r2SCAN gives the (111) facet of iron carbide (Fe5C2) (space group C2/c, monoclinic) a surface energy of 2.30 J/m².
the Boltzmann equation for a metal (on r2SCAN's electron-phonon coupling, with PBEsol's spin-orbit correction) gives La3HfPd12 intermetallic (space group P4/mmm, tetragonal) a mean free path of electrons at 300 K in r2SCAN, with any correction for spin-orbit coupling of 24.4 nm, a phonon-limited resistivity at 300 K in r2SCAN, with any correction for spin-orbit coupling of 11.03 μΩ cm, a resistivity at 300 K of a square wire 8 nm wide in r2SCAN, with any correction for spin-orbit coupling of 19.2 μΩ cm, a Drude lifetime of the electrons at 300 K in r2SCAN, with any correction for spin-orbit coupling of 32.2 fs, a ratio of the highest to the lowest resistivity by direction of 1.11 and a phonon-limited resistivity at 300 K along the best direction of 10.67 μΩ cm.
r2SCAN+rVV10 gives Al2Ge4O11 (space group P-1, triclinic) a lattice thermal conductivity along a at 300 K by the Boltzmann equation in r2SCAN of 7.24 W/(m K), a lattice thermal conductivity along b at 300 K by the Boltzmann equation in r2SCAN of 7.82 W/(m K), a lattice thermal conductivity along c at 300 K by the Boltzmann equation in r2SCAN of 2.54 W/(m K), a free path beyond which half of the heat is carried at 300 K by the Boltzmann equation in r2SCAN of 19.2 nm, a mean lattice thermal conductivity with one isotope of each element at 300 K by the Boltzmann equation in r2SCAN of 6.58 W/(m K) and a share of the heat-carrying phonons' scattering that is by four-phonon collisions at 300 K by the Boltzmann equation in r2SCAN of 17.0 %.
HSE06 gives Al2TeSe2 (space group Cc, monoclinic) a calculated least direct gap of 1.95 eV and a calculated band gap with spin-orbit coupling of 1.85 eV.
Boltzmann equation in r2SCAN+U gives ZnNiGeO4 (space group P4_122, tetragonal) (remark: without scattering by spins) a ratio of the best direction's lattice thermal conductivity to the worst's at 300 K by the Boltzmann equation in r2SCAN+U of 1.07, a lattice thermal conductivity in its worst direction at 300 K by the Boltzmann equation in r2SCAN+U of 20.62 W/(m K) and a mean lattice thermal conductivity in r2SCAN+U at 300 K of 21.1 W/(m K).
PBEsol, from the optical spectrum gives Sc3AsTe2 (space group C2/m, monoclinic) (wavelength: 555, thickness: 200) a plasma energy of the free electrons of 3.26 eV.
HSE06 gives ordered InSb0.5P0.5 (space group I-42d, tetragonal) a calculated least direct gap of 0.75 eV.
r2SCAN, with independent particles predicts that indium bismuth telluride (In2BiTe) (space group R-3m, rhombohedral) has a film's extinction coefficient k at 248 nm of 2.14 and a film's refractive index n at 248 nm of 1.13.